YZn2Al (space group R-3m) by PET-MAD-S 1.6 (machine-learned potential) → polycrystalline shear modulus in the Voigt-Reuss-Hill approximation 49.01 GPa, Hill Young's modulus E_H 120.9 GPa, elastic stiffness c11 166.3 GPa, elastic stiffness c12 39.38 GPa, elastic stiffness c13 40.31 GPa, elastic stiffness c33 117.1 GPa
As2 Mg1 (space group I4122), [110]–[001] shear strain: +3.6% by mTASK → calculated lowest direct band-gap energy E_dir 2.055 eV